Calculated properties

When the gas-phase reaction Pt(dmap)2 + H2O → Pt(OH)(dmap) + Hdmap (dmap: 1-dimethylamino-2-propoxo) is calculated with PBE0-D3(BJ), the magnitude of the imaginary frequency at the transition state is 569 cm-1, the interatomic distance between oxygen and hydrogen in the transition state, for the bond that breaks is 1.177 Å, the interatomic distance between platinum and oxygen in the transition state, for the bond that breaks is 2.487 Å, the internuclear distance of the partially formed O-H bond in the activated complex is 1.207 Å and the internuclear distance of the partially formed Pt-O bond in the activated complex is 2.487 Å.

We ran transition-state theory on rev-vdW-DF2//r2SCAN+rVV10 on tetrakis(dimethylamido)hafnium adsorbed on a full inhibitor layer of butanal (bound by butanal → C4H7O* + ½ H2; 5.6 per nm²), less one molecule per cell, on clean TiN(100) (simulation cell cross-section 1.78 nm²) (remark: not checked against measurements; with estimated vibrations) and found that its 150 °C rate constant for desorption as the intact molecule, as log10(k/s⁻¹) is 12.6.

We ran PBE0-D3(BJ)//ωB97X-D3(BJ) on gaseous Ta(NEtMe)2⁻ (triplet, anion of: bis(ethylmethylamido)tantalum) (remark: the singlet is spin-contaminated, so the true gap is probably about twice this; a ground state's spin is unsure) and found that its triplet-to-singlet electronic energy change is 0.20 eV.

We ran PW6B95-D3(BJ)//ωB97X-D3(BJ) on the gas-phase oxidative addition RhCp(CO) + H2O → RhHCp(OH)(CO) (remark: the same calculation in ωB97M-V missed its lab check on activation energies) and found that its activation enthalpy at 298 K relative to the separated reactants on the singlet surface is 20.8 kJ/mol.

When the reaction CCHCHCHCO* + O* → CCHCCHCO* + OH* on Co(0001) is calculated with RPBE//rev-vdW-DF2, the activation energy relative to the separately adsorbed reactants is 1.45 eV.

We ran r2SCAN+rVV10//rev-vdW-DF2 on the surface reaction IrH(PF3)3* → Ir(PF3)3* + H* on the Si-terminated IrSi(011) surface (axes b < a < c) (remark: the same calculation in rev-vdW-DF2 missed its lab check; the top lies below the separated reactants or products) and found that its activation energy (Ea) relative to the adsorbed reactant state is -0.01 eV.

When (cyclopentadienyl)tris(dimethylamido)hafnium adsorbed on a full inhibitor layer of 2,2,6,6-tetramethyl-3,5-heptanedione (enol) (bound by Hthd + NH2* → C11H19O2* + NH3; 1.7 per nm²) on amorphous Si3N4 with surface densities of 4.3 NH2 and 4.3 NH per nm² (simulation cell cross-section 1.16 nm²) is calculated with transition-state theory on r2SCAN+rVV10 (remark: not checked against measurements; one patch of a glass that a learned potential made; the slab has a lower form; with estimated vibrations), the 150 °C rate constant for desorption as the intact molecule, as log10(k/s⁻¹) is 11.6.

We ran PBEsol ΔSCF on HSE06 geometries on an O atom (bonded to 2 Si at 1.62 to 1.69 Å with an angle of 140°; 3.4 Å from the defect's centre; 1.0 Å into the amorphous SiO2 from the Si0.75Ge0.25/SiO2 interface at the channel's upper face) at a Si dangling bond (backed by two Si and one Ge) (charge -1; 0.1 Å into the Si0.75Ge0.25 from the Si0.75Ge0.25/SiO2 interface at the channel's upper face) in a stack of HfO2/SiO2 on s-Si0.75Ge0.25(001) (pseudomorphic to Si) (remark: atoms' shifts narrowly missed their lab check; one small model of the interface; the alloy is an ordered stand-in) and found that its shift in the oxygen 1s binding energy from its average in the interior of the amorphous SiO2 on the channel's upper face in the structure without the defect is -1.11 eV, its initial-state part of the O 1s shift (relative to the mean line inside the amorphous SiO2 on the channel's upper face without the defect) is -0.38 eV and its final-state (screening) part of the O 1s shift (relative to the mean line inside the amorphous SiO2 on the channel's upper face without the defect) is -0.73 eV.

We ran LAK on r2SCAN geometries on a Zn atom (bonded to 4 O at 1.91 to 2.10 Å) in a-In–Ga–Zn–O with cation ratio In:Ga:Zn = 2:1:2 (melt-quench model no. 3, without defects) (remark: such values missed their lab check; a learned potential made the glass) and found that its ⁶⁷Zn quadrupole coupling C_Q (eQV_zz/h) is 25.5 MHz.

When a Ga atom (bonded to 4 O; 3.96 Å from the defect) at interstitial H (charge -1; as H on metal; nearest metals In at 1.7 Å, Ga at 2.7 Å, Zn at 3.0 Å, Zn at 3.3 Å and Ga at 3.5 Å) in low-density a-InGaZnO4 (ρ = 5.24 g/cm³) is calculated with r2SCAN (remark: such values missed their lab check; a learned potential made the glass; usually not the lowest form at this charge), the ⁷¹Ga quadrupolar coupling constant C_Q is 17.1 MHz and the electric field gradient asymmetry parameter is 0.27.

When an O atom (neighbours Zn at 1.94 Å (which has 4 O), Zn at 1.96 Å (4 O), Zn at 1.97 Å (4 O), Zn at 2.05 Å (5 O)) in amorphous In-Ga-Zn oxide (In:Ga:Zn = 1:1:4) (defect-free, quenched sample 4, 1 eV broadening, energy scale calibrated to ZnO's measured peak) is calculated with LAK with a full core hole on r2SCAN geometries (remark: not checked against measurements; a learned potential made the glass), the O K-edge XANES peak height (absolute cross section, peak 1 of 3) is 0.92 Mb, the O K-edge XANES peak height (absolute cross section, 2nd of 3 peaks) is 0.82 Mb and the photoabsorption cross-section σ at the 3rd of 3 O K-edge peaks is 0.48 Mb.

When oxygen-site fluorine (F(O)) in sinoite (disilicon dinitride oxide) (energetically preferred configuration in each charge state) is calculated with r2SCAN (remark: not checked against measurements), the P_min (q = -1, EF at VBM), lowest principal value of the elastic dipole tensor Pij (P > 0 for expansion) is -9.5 eV, the intermediate principal double-force moment of the defect (elastic dipole, positive = expansive), charge -1, Fermi level at the top of the valence band is -0.8 eV and the largest elastic dipole eigenvalue at charge -1, Fermi energy at the valence-band maximum (positive if the lattice expands) is 2.4 eV.

We ran transition-state theory on RPBE with r2SCAN+rVV10's prefactor on a single Mo adatom at a close-packed step, with In in every second site of its edge, of Mo(110) (remark: the same calculation in r2SCAN+rVV10 missed its lab check on barriers; the adatom is metastable, as it's lower once it enters or rearranges the surface; the added element's arrangement is assumed) and found that its hop frequency per pathway along the bottom of the step at 25 °C is 0.036 s⁻¹, its hop frequency per pathway along the bottom of the step at 100 °C is 21 s⁻¹, its hop frequency per pathway along the bottom of the step at 250 °C is 29000 s⁻¹ and its hop frequency per pathway along the bottom of the step at 400 °C is 1.6e+06 s⁻¹.

When silicon-site iridium (Ir(Si)) in α-quartz silica (charge -3, spin 1, about C1 symmetry, nucleus: Si with 3 O at 1.66 to 1.68 Å and 1 Ir at 2.23 Å, 2.23 Å from the atom with the most spin) is calculated with HSE06 (remark: the ground state is unsure), the Voronoi spin population of the atom is -0.009 electrons, the spin-up minus spin-down s occupation in the atom's PAW sphere is -0.005 electrons, the Np↑ − Np↓ in the atom's PAW sphere is -0.007 electrons and the Nd↑ − Nd↓ in the atom's PAW sphere is -0.001 electrons.

We ran transition-state theory on RPBE//r2SCAN+rVV10 on the etch step *CuCl + *Cl → CuCl2(g) (the Cu is an adatom, and takes Cl from the terrace) on Cu(111) with a terrace Cl density of 1.1 per nm² (0.88 nm^2 surface supercell) (remark: not checked against measurements; a higher saddle may lie on the way; the products lie above the transition state; the saddle may be that of another motion) and found that its log10 k for crossing the barrier at 25 °C (k in s⁻¹) is 9.3, its log10 k for crossing the barrier at 250 °C (k in s⁻¹) is 10.7 and its log10 k for crossing the barrier at 600 °C (k in s⁻¹) is 11.5.

We ran transition-state theory on r2SCAN+rVV10 on the reaction Hf(NMe2)4 → Hf(NMe2)3* + NMe2* (Hf(NMe2)4 = tetrakis(dimethylamido)hafnium) at a full inhibitor layer of ethanol (bound by EtOH + OH* → C2H5O* + H2O; 5.6 per nm²), less one molecule per cell, on Cu2O(100) with 5.6 bridging OH per nm² (a model of copper's native oxide) (1.43 nm² cell, gas at 10 Pa) (remark: not checked against measurements; an unconfirmed saddle; other bonds change too; the product can fall back, so it assumes a further step that takes 1 s; with estimated vibrations) and found that its common logarithm of the net per-site reaction rate in s⁻¹ at 150 °C, competition from other reactions ignored is -24.8, its common logarithm of the net per-site reaction rate in s⁻¹ at 250 °C, competition from other reactions ignored is -23.8 and its common logarithm of the net per-site reaction rate in s⁻¹ at 350 °C, competition from other reactions ignored is -23.1.

We ran r2SCAN+rVV10 on cadmium-site gallium (Ga(Cd)) in wurtzite cadmium sulfide in P63mc and found that its d_min(Ga–S), q = +1 is 2.30 Å and its gallium displacement from the lattice site in the +1 charge state is 0.01 Å.

We ran r2SCAN+rVV10 on the reaction HfCpCl3 → C5H4Cl3Hf* + H* (by C-H scission; HfCpCl3 = trichloro(cyclopentadienyl)hafnium) at a full inhibitor layer of butanethiol (bound by BuSH → C4H9S* + ½ H2; 5.7 per nm²) on bare Ru(0001) slab (simulation cell cross-section 1.57 nm²) (remark: not checked against measurements; from a constrained structure, not a true saddle; the inhibitors move aside, over an unknown barrier) and found that its apparent barrier (transition state vs. separated reactants) is 4.87 eV, its activation barrier from the adsorbed state is 5.33 eV and its increase in TS energy caused by the inhibitor, relative to the uninhibited surface, each at its best site is 7.38 eV.

We ran ωB97M-V//ωB97X-D3(BJ) on the gas-phase dissociative electron attachment e⁻ + ZnMe(tBu) → ZnMe⁻ + tBu (remark: not checked against measurements) and found that its thermochemical threshold at 0 K is 1.74 eV.

We ran rev-vdW-DF2 on C6H6 adsorbed on the Al-terminated Al3Ti(110) surface and found that its maximum C–C bond distance in the adsorbate is 1.40 Å.

We ran ωB97M-V//ωB97X-D3(BJ) on the reaction of MoO2I2 with HCl to form MoO2ClI and HI in the gas phase and found that its Eckart tunneling coefficient of the highest-lying transition state at 100 °C is 1.3, its Eckart tunneling coefficient of the highest-lying transition state at 200 °C is 1.2, its Eckart tunneling coefficient of the highest-lying transition state at 300 °C is 1.1 and its Eckart tunneling coefficient of the highest-lying transition state at 400 °C is 1.1.

We ran PBEsol on the band of the antisymmetric Si-C stretch of CH3 bonded to Si (mixed with the rock of CH3 bonded to Si; 2 modes per cell) at the reacting site after the step O-H* + SiMe3(NMe2) → O-SiMe3* + HNMe2 on amorphous Al2O3 with 7.2 OH/nm² (supercell cross-section 1.1 nm²) (remark: not checked against measurements; one small patch, and a learned potential made the glass; the product may have lower forms; rough, from few k-points) and found that its in-plane infrared intensity Ix + Iy per cell is 5.1 km/mol.

When a surface Ga atom (bonded to 4 N; 2.6 Å below the surface's top heavy atom; one of 6 alike) of OH/H-terminated GaN(10-10) (one OH on each top-layer Ga, one H on each top-layer N) is calculated with r2SCAN ΔSCF on r2SCAN+rVV10 geometries (remark: its lab check passed, but had no case like this; its calibration, in a metal, may not carry over), the Ga 2p3/2 ionization potential (IP, relative to vacuum, aligned to one experimental line) is 1122.35 eV.

We ran PBEsol on rescaled r2SCAN geometries (VASP) on substitutional Zr solute on the In site at a coherent (111) twin boundary in indium phosphide in F-43m (rotation twin, charge state +1, relative to the same bulk site on the lower-energy side of the polar boundary) (remark: not checked against measurements; uncertain by about 0.005 eV from the potential step across the fault) and found that its site energy E_site in hexagonal (ABA) stacking at a distance of 1.3 Å from the central plane of the fault in the anion-face direction is -0.051 eV and its relative energy of the site with local cubic stacking 2.1 Å from the fault midplane on the cation-face side is -0.032 eV.

When Sb on Si's site next to interstitial H in diamond cubic Si in Fd-3m (charge 0, atom: Si with 3 Si at 2.34 to 2.35 Å and 1 Sb at 2.56 Å, 2.6 Å from the defect) is calculated with HSE06 ΔSCF on r2SCAN geometries (remark: such values missed their lab check; one k-point can split like atoms by about 0.3 eV; the frozen core may make Si's shifts 10 to 20% too large), the Si 2p binding energy shift with respect to the pristine bulk is 0.15 eV.

We ran RPBE ΔSCF on r2SCAN+rVV10 geometries on a surface W atom (bonded to 10 W, and to C and Co of the adsorbate; level with the adsorbate-free surface's top heavy atom) beside the adsorbed product of the step CoCp(CO)2 → Co(C5H5)(CO)* + CO* on bare W(110) (coverage 0.88 per nm²) (remark: its lab check passed, but had no case like this; the product may have lower forms) and found that its tungsten 4f7/2 electron binding energy below the Fermi level after calibration against a single experimental peak is 31.12 eV and its W 4f7/2 chemical shift referenced to the substrate's own W 4f7/2 line is -0.27 eV.

We ran r2SCAN on an O atom (bonded to 3 In and 2 Zn; 3.25 Å from the defect) at an O vacancy (charge 0; the missing O was bonded to 4 In; nearest metals In at 1.7 Å, In at 2.2 Å, In at 2.3 Å, In at 2.6 Å and Zn at 3.1 Å) in amorphous In-Zn oxide (In:Zn = 1:1) (remark: not checked against measurements; a learned potential made the glass; includes a lasting rearrangement of the glass; with the core hole its sign may differ) and found that its initial-state O 1s core-level binding energy shift relative to the O average in the defect-free film is -0.11 eV and its defect-induced initial-state shift in the O 1s binding energy of the same atom is -0.16 eV.

We ran scalar-relativistic r2SCAN on the isolated neutral Ar–Hf diatomic system (lowest of the calculated electronic states) and found that its gap from the lowest to the next electron configuration found with the atoms 0.3 Å apart is 0.61 eV, its gap from the lowest to the next electron configuration found with the atoms 0.35 Å apart is 0.09 eV, its gap from the lowest to the next electron configuration found with the atoms 0.4 Å apart is 0.06 eV, its gap from the lowest to the next electron configuration found with the atoms 0.45 Å apart is 0.64 eV, its gap from the lowest to the next electron configuration found with the atoms 0.5 Å apart is 0.59 eV and its gap from the lowest to the next electron configuration found with the atoms 0.6 Å apart is 0.29 eV.

We ran LAK on r2SCAN geometries on 4H-SiC (space group P6₃mc) with 1.56% of the C atoms replaced by P (7.6×10²⁰ cm⁻³) (uncharged dopants in a regular array, each on a hexagonal site next to 4 silicon atoms, r2SCAN lattice as before doping, 3m symmetry at the dopant, SOC ignored) (remark: not checked against measurements; another form is close in energy, and other methods may prefer it) and found that its Fermi energy EF above the conduction-band minimum (CBM) is 0.297 eV.

We ran r2SCAN on HSE06 geometries on a molybdenum interstitial (Mo(i)) in m-hafnium oxide (charge +1, spin 1/2, about C1 symmetry, nucleus: O with 1 Mo at 2.10 Å and 3 Hf at 2.10 to 2.18 Å, 2.1 Å from the atom with the most spin) (remark: in a test radical the isotropic part was over 25% off the all-electron value) and found that its isotropic hyperfine interaction with the oxygen-17 nucleus is -1.54 MHz and its anisotropic ¹⁷O hyperfine coupling constant b (A∥ = a + 2b) is -2.91 MHz.

When the C primary knock-on atom (PKA) in silicon carbide in F-43m (27.1 eV transferred to an atom coordinated to 4 Si, single event, 184 atoms per cell, 0 K, initial momentum along [0.75 0.4 1], 54° off the direction to a bonded atom, C lying 2.9 Å downrange at a lateral offset of 1.0 Å) is calculated with RPBE on r2SCAN geometries (remark: not checked against measurements), the trajectory maximum of E_pot − E_pot(perfect crystal) is 21.52 eV.

When an O atom (bonded to 4 In at 2.09 to 2.27 Å) in amorphous In-Ga mixed oxide with a molar In-to-Ga ratio of 1:1 (melt-quench model no. 4, without defects) is calculated with r2SCAN (remark: such values missed their lab check; a learned potential made the glass), the nuclear quadrupole coupling constant C_Q of ¹⁷O is -2.20 MHz and the electric field gradient asymmetry parameter is 0.87.